Computed values

Q: What does DFT (r2SCAN) give for PaTiN3 (space group Pnma)?
A: The net magnetic moment μ is 0.0 μB per atom.

Task: estimate the DFT (r2SCAN) result for ThCoAl2Si (thorium cobalt aluminum silicide) (space group I4mm).
Answer: net magnetic moment μ 0.0 μB per atom

Task: estimate the DFT-PBE result for InBF4 (space group I41/a).
Answer: net magnetic moment μ 0.0 μB per atom

Q: What does DFT (r2SCAN) give for TlInP2Se6 (space group P-1)?
A: The net magnetic moment μ is 0.0 μB per atom.

Task: estimate the DFT (r2SCAN) result for intermetallic LaFe2Ni3 (space group Cmmm).
Answer: net magnetic moment μ 1.1 μB per atom

Q: What does r2SCAN+rVV10 give for Na2SbBr5 (space group C2)?
A: The net magnetic moment μ is 0.0 μB per atom.

Q: What does r2SCANh give for Ba3In2O5Cl2 (space group I4/mmm)?
A: The net magnetic moment μ is 0.0 μB per atom.

Task: estimate the DFT-PBE result for Ho3Al2 (space group P42/mnm) (remark: 4f moments left out).
Answer: net magnetic moment μ 0.0 μB per atom